First-principles data

Compound  Space group  Theory  Lowest phonon among the waves that double the cell (negative if imaginary) by a learned potential [cm⁻¹]
Na<sub>3</sub>PO<sub>4</sub> (sodium orthophosphate)  Pbcm  a learned potential, harmonic, on a structure that the potential relaxed and DFT didn't  -31